Calculated properties

| Formula | Symmetry | System | Functional | Remark | Surface energy [J/m2] |
|---|---|---|---|---|---|
| KGaSe2 | C2/c | (001) facet, 21.4 Å thin film | DFT (LDA) | doubtful: it includes the strain energy of another functional's geometry | 0.40 |
| Ca2MnN3 | P-1 | (001) facet, 17.3 Å thin film | PET-OMat-S (machine-learned potential) | - | 0.96 |
| KMnF4 | P21/c | (010) facet, 7.7 Å thin film | DFT-PBEsol | - | 0.26 |
| BaYCo4P4 | P4/mmm | (101) facet, 7.0 Å thin film | DFT-HSE06 | doubtful: it includes the strain energy of another functional's geometry | 1.15 |
| KBiTe2 | R-3m | (11-20) facet, 9.0 Å thin film | TM | doubtful: it includes the strain energy of another functional's geometry | 0.35 |
| EuFe2Si2 | I4/mmm | (101) surface, 7.3 Å film | DFT-r2SCAN | doubtful: it includes the strain energy of another functional's geometry | 1.54 |
| Al2GeS | I-42d | (110) facet, 7.9 Å thin film | WC | doubtful: it includes the strain energy of another functional's geometry | 0.71 |
| ZrAsS | Immm | (100) surface, 3.6 Å film | DFT (LDA) | doubtful: it includes the strain energy of another functional's geometry | 1.13 |
| Zr2Ru3PdSi3 | Amm2 | (010) facet, 10.9 Å thin film | DFT-HSE06 | doubtful: it includes the strain energy of another functional's geometry | 2.52 |
| Hf4AuGeN2 | P-6m2 | (11-20) facet, 6.4 Å thin film | DFT-r2SCAN | - | 1.80 |
| Mg3BN3 | P4/mmm | (110) surface, 6.5 Å film | DFT-HSE06 | - | 0.76 |
| La2Au2Ga | P4/mbm | (100) facet, 11.8 Å thin film | DFT-r2SCAN | - | 1.06 |